Simulation summary

| compound | case | method | remark | binding energy (positive if bound) relative to 2 separate atoms of interstitial H 5.6 Å into the amorphous HfO2 (Fermi level at the VBM of amorphous InGaZnO4) [eV] | binding energy (positive if bound) relative to 2 separate atoms of interstitial H 5.6 Å into the amorphous HfO2 (Fermi level at mid-gap of amorphous InGaZnO4) [eV] | binding energy (positive if bound) relative to 2 separate atoms of interstitial H 5.6 Å into the amorphous HfO2 (Fermi level at the CBM of amorphous InGaZnO4) [eV] |
|---|---|---|---|---|---|---|
| an O vacancy with added 2 H near the interface of amorphous HfO2 on amorphous InGaZnO4 | 0.0 Å into the amorphous HfO2 from interface 1 | r2SCAN meta-GGA | one site in one model; includes a wider rearrangement of the stack; a lower structure may be missing; the passivant doesn't stay bonded at the defect; its depth differs with its charge; not checked against measurements | -0.15 | -0.15 | -0.15 |